DFT results

compound & space group & method & result \\
\hline
ordered Cd$_{0.5}$Zn$_{0.5}$SiO$_{3}$ & R3, #146 & MACE-MPA-0 (machine-learned potential) & c$_{44}$ 26.69 GPa; Poisson's ratio (Voigt–Reuss–Hill average) 0.278; polycrystalline longitudinal elastic wave velocity v$_{l}$ 5.904 km s⁻¹; transverse wave speed c$_{T}$ in a polycrystalline solid 3.275 km s⁻¹; θ$_{D}$ from the mean sound velocity 492.6 K \\
GaAgSeTe & P4/mmm, #123 & PET-OMAD-S (machine-learned potential) & formation energy from the elements -0.16 eV per atom \\